K3Y2Sc4Ni4Bi5Se2 (R3m); r2SCAN+rVV10; net magnetic moment μ 0.00 μB/atom